We ran r2SCAN on F replacing As (F_As) in c-BAs (charge +1, 1 unpaired electron, F relaxed off the site) and found that its interatomic distance between F and the closest of the boron atoms neighboring it or its unrelaxed position is 1.43 Å, its F–B stretching force constant for the nearest B among the neighbors of F and of its initial site is 17.8 eV/Å², its F–B distance for the 2nd nearest B atom among the neighbors of F and of its initial site is 2.66 Å, its spring constant for stretching between fluorine and the 2nd closest boron atom adjacent to it or to its initial position is 0.1 eV/Å², its interatomic distance between F and the 3rd through 4th nearest of the boron atoms neighboring it or its unrelaxed position is 2.69 Å and its F–B stretching force constant for the 3rd to 4th nearest B among the neighbors of F and of its initial site is 0.3 eV/Å². We ran PBEsol on F at an interstitial site (F_i) in c-BN (charge -1) and found that its fluorine–boron distance for the 4 closest boron neighbors is 1.59 Å, its stretching force constant between fluorine and each of its 4 nearest boron atoms is -0.5 eV/Å², its fluorine–nitrogen distance for the 6 closest nitrogen neighbors is 1.96 Å and its stretching force constant between fluorine and each of its 6 nearest nitrogen atoms is 20.0 eV/Å². When F replacing P (F_P) in cubic BP (neutral, F relaxed off the site) is calculated with r2SCAN, the interatomic distance between F and the closest of the boron atoms neighboring it or its unrelaxed position is 1.45 Å, the F–B stretching force constant for the nearest B among the neighbors of F and of its initial site is 14.2 eV/Å², the interatomic distance from F to each of its 2nd to 4th nearest B among the neighbours of F and of its original site is 2.46 Å and the F–B stretching force constant for the 2nd to 4th nearest B among the neighbors of F and of its initial site is 0.2 eV/Å².